Simulation summary

formula & system & functional & remark & result \\
\hline
F-adsorbed γ-TiAl(110), Al-terminated & A = 1.37 nm² & optB88-vdW//rev-vdW-DF2 & not checked against measurements; lies above a mixture of thinner and denser layers in rev-vdW-DF2 & ΔEf per adsorbate at 4.4 nm^-2 vs. F2(g), mean -4.48 eV \\
amorphous HfO2 with 6.7 OH per 100 Å² of surface & dimethylbis(methylcyclopentadienyl)hafnium adsorbed on a full inhibitor layer of aniline (bound by aniline + OH* → C6H6N* + H2O; 4.2 per nm²), supercell area of 1.19 nm² & transition-state theory on r²SCAN+rVV10 & not checked against measurements; crowded by its periodic images; one patch of a glass that a learned potential made; with estimated vibrations & Ea(molecular desorption, 250 °C) in the Arrhenius rate law 0.60 eV; log10 of the pre-exponential factor for molecular desorption in s⁻¹ at 250 °C 18.4; log10 of the molecular desorption rate constant in s⁻¹ at 150 °C 11.2; log10 of the molecular desorption rate constant in s⁻¹ at 250 °C 12.6 \\
amorphous indium-gallium oxide (2:1 In:Ga) & O vacancy holding one H (charge 0; as H on metal; the missing O was bonded to 2 In and 1 Ga; nearest metals In at 1.9 Å, In at 2.0 Å, Ga at 2.7 Å, In at 3.4 Å and In at 3.6 Å) & LAK on r²SCAN geometries & not checked against measurements; a learned potential made the glass; it may ionize in a larger cell; this form is never the stable one in HSE06 & second-moment width √M2 of the full In, Ga and H ESR hyperfine envelope 97.0 mT; root-mean-square width of the entire electron spin resonance spectrum arising from indium, gallium and hydrogen hyperfine interactions (neglecting the nucleus that broadens it most) 24.1 mT; normalized participation ratio of the spin density (~180-atom cell) 0.032 \\
an isolated pair of neutral He and Sr atoms & lowest electronic state found & scalar-relativistic r²SCAN & - & highest occupied molecular orbital energy at a separation of 1.3 Å -3.38 eV; highest occupied molecular orbital energy at a separation of 1.4 Å -3.33 eV; highest occupied molecular orbital energy at a separation of 1.5 Å -3.29 eV; highest occupied molecular orbital energy at a separation of 1.6 Å -3.27 eV; highest occupied molecular orbital energy at a separation of 1.8 Å -3.24 eV; highest occupied molecular orbital energy at a separation of 2 Å -3.24 eV \\